Calculated properties

We ran PBEsol+D3 on F (space group Fmmm) and found that its minimum optical phonon frequency ω_min at the Γ point (imaginary modes negative) is -34.68 cm⁻¹.
We ran HSE06 hybrid DFT on KCuO (space group I4/mmm) (-3% biaxial strain in the (001) plane) and found that its minimum optical phonon frequency ω_min at the Γ point (imaginary modes negative) is 56.27 cm⁻¹.
When rubidium iodate (RbIO3) (space group Pmn2_1, No. 31) (in the CsIO3 lattice) is calculated with PBE0-1/3+SOC, the minimum optical phonon frequency ω_min at the Γ point (imaginary modes negative) is -39.23 cm⁻¹.
When HgPtCl6 (space group C2/m, No. 12) ([001] axis strained by +3%, remaining dimensions unchanged) is calculated with r²SCAN+D3(BJ), the minimum optical phonon frequency ω_min at the Γ point (imaginary modes negative) is 39.33 cm⁻¹.
We ran DFT (PBEsol) on Rb2SF4Cl2 (space group I4/mmm, No. 139) (in the Cs2SF4Cl2 lattice) and found that its minimum optical phonon frequency ω_min at the Γ point (imaginary modes negative) is 36.48 cm⁻¹, its ⟨ε_∞⟩ is 2.337, its n_∞ (orientational average) is 1.529 and its double refraction (n_e − n_o) is 0.218.
We ran MACE-MPA-0 (machine-learned potential) on Hf2SSeTe2 (space group Imm2, No. 44) and found that its minimum optical phonon frequency ω_min at the Γ point (imaginary modes negative) is 48.47 cm⁻¹.
When PbCdSn2Sb4 (space group I-4) is calculated with DFT (PBEsol), the minimum optical phonon frequency ω_min at the Γ point (imaginary modes negative) is 16.41 cm⁻¹.
When PdAu2Zn2 (space group R-3m, No. 166) (under 4.5 GPa) is calculated with r2SCAN meta-GGA, the minimum optical phonon frequency ω_min at the Γ point (imaginary modes negative) is 98.87 cm⁻¹.
When VPt3 (space group Pm-3m) (-3% uniaxial strain along [001]) is calculated with HISS, the minimum optical phonon frequency ω_min at the Γ point (imaginary modes negative) is 121.8 cm⁻¹.
We ran r2SCAN meta-GGA on BaSr2CaSe4 (space group P2/m, No. 10) and found that its minimum optical phonon frequency ω_min at the Γ point (imaginary modes negative) is 65.27 cm⁻¹, its mean κ_lat (T = 300 K) is 4.334 W/mK and its orientation-averaged phonon thermal conductivity at 300 K for isotopically pure material is 4.410 W/mK.
When Ta3RuVN5 (space group P3m1, No. 156) is calculated with DFT (PBEsol), the minimum optical phonon frequency ω_min at the Γ point (imaginary modes negative) is -174.5 cm⁻¹.
When NaAlSe2 (space group C2/c) (+1.6% biaxial strain in the (001) plane) is calculated with HISS, the minimum optical phonon frequency ω_min at the Γ point (imaginary modes negative) is 59.14 cm⁻¹.
We ran DFT (PBEsol) on Al3P2As (space group P3m1, No. 156) (under uniaxial strain of +1.5% in the [1-100] direction) and found that its minimum optical phonon frequency ω_min at the Γ point (imaginary modes negative) is 74.35 cm⁻¹, its mean κ_lat (T = 300 K) is 44.28 W/mK, its in-plane (⊥ c) lattice thermal conductivity at 300 K is 50.34 W/mK, its c-axis κ_lat at 300 K is 32.15 W/mK and its orientation-averaged phonon thermal conductivity at 300 K for isotopically pure material is 44.28 W/mK.
We ran DFT (PBEsol) on ordered BaS0.2Se0.8 (space group Immm, No. 71) and found that its minimum optical phonon frequency ω_min at the Γ point (imaginary modes negative) is 49.47 cm⁻¹, its ⟨ε_∞⟩ is 5.399, its mean κ_lat (T = 300 K) is 4.666 W/mK, its orientation-averaged phonon thermal conductivity at 300 K for isotopically pure material is 4.714 W/mK and its n_∞ (orientational average) is 2.324.
We ran MACE-MPA-0 (machine-learned potential) on Pt4InGa3Ge4 (space group P-43m, No. 215) and found that its minimum optical phonon frequency ω_min at the Γ point (imaginary modes negative) is 61.58 cm⁻¹.
When CdSn3Se4 (space group P4/mmm) (+1.5% shear strain between [100] and [001]) is calculated with DFT (PBEsol), the minimum optical phonon frequency ω_min at the Γ point (imaginary modes negative) is 21.64 cm⁻¹.
When Sc3InAlN5 (space group I4mm, No. 107) is calculated with r2SCAN meta-GGA, the minimum optical phonon frequency ω_min at the Γ point (imaginary modes negative) is -143.0 cm⁻¹.
When Ga4Al2P5Sb (space group P3m1, No. 156) (in the Ga4Al2As5Sb lattice) is calculated with r2SCAN meta-GGA, the minimum optical phonon frequency ω_min at the Γ point (imaginary modes negative) is 45.03 cm⁻¹.
We ran HISS on LaHS2 (space group P2_1/m, No. 11) ([100] axis strained by -3%, remaining dimensions unchanged) and found that its minimum optical phonon frequency ω_min at the Γ point (imaginary modes negative) is 70.23 cm⁻¹.
We ran DFT (PBEsol) on Ni2Ge (space group P63/mmc) and found that its minimum optical phonon frequency ω_min at the Γ point (imaginary modes negative) is 96.47 cm⁻¹.
We ran BLYP+D3(BJ) on CaBi2O6 (space group P-31m) (remark: doubtful: it relaxed to a cell whose proportions differ from the given one's by over 8%) and found that its minimum optical phonon frequency ω_min at the Γ point (imaginary modes negative) is 49.19 cm⁻¹.
When InAl3P2Sb2 (space group R3m, No. 160) (biaxially strained by +1.5% in the (0001) plane, cell otherwise fixed) is calculated with r2SCAN meta-GGA, the minimum optical phonon frequency ω_min at the Γ point (imaginary modes negative) is 46.27 cm⁻¹.
We ran PET-OMat-S (machine-learned potential) on Ag2InGaTe4 (space group I-42m) and found that its minimum optical phonon frequency ω_min at the Γ point (imaginary modes negative) is 33.88 cm⁻¹, its mean κ_lat (T = 300 K) is 1.875 W/mK, its in-plane (⊥ c) lattice thermal conductivity at 300 K is 1.998 W/mK, its c-axis κ_lat at 300 K is 1.628 W/mK and its orientation-averaged phonon thermal conductivity at 300 K for isotopically pure material is 1.884 W/mK.
When MgHg2Zn3S6 (space group P3m1, No. 156) is calculated with HSE06 hybrid DFT, the minimum optical phonon frequency ω_min at the Γ point (imaginary modes negative) is 23.15 cm⁻¹.